Calculated properties

r2SCAN meta-GGA gives Co3Ge2(10-11) surface (space group R-3m, No. 166) (d_slab = 12.5 Å) a magnetic moment of 0.76 μB per atom.
r2SCAN meta-GGA gives Ti3Mo (space group Fm-3m) (remark: doubtful: the cell and its end members may not have kept one structure) an energy of mixing from Mo and Ti in the Im-3m structure of -124.4 meV/atom.
MACE-MPA-0 (machine-learned potential) predicts that LaScO3 (space group P-6m2, No. 187) (remark: without LO-TO splitting) has a highest zone-center phonon of 607 cm⁻¹.
PBEsol+D3(BJ) predicts that neutral antisite Pb on the La sublattice (Pb_La) in La2PbI2 (space group P-3m1, No. 164) (35-atom supercell, elemental reference states) (remark: doubtful: it includes the strain energy of another functional's geometry) has a formation energy of 2.16 eV.
r2SCAN meta-GGA predicts that a neutral vacant Se site (Vac_Se) (next to 4 Pb and 2 Sn) in Pb3SnSSe3 (space group Amm2, No. 38) (32-atom supercell, elemental reference states) has a formation energy of 2.31 eV.
EV93 predicts that HfSnPtS6 (space group P312) has a mean electronic relative permittivity of 7.656 and a long-wavelength refractive index (mean over directions) of 2.767.
r2SCAN meta-GGA gives Au substituting for Mo in D019 MoCo3 (space group P63/mmc) (1 in 6) a substitution energy of 1.40 eV.
r2SCAN meta-GGA predicts that the (100) surface of Ti2WCu4Al (space group P21/m) (11.6 Å film) has a calculated band gap of 0.00 eV.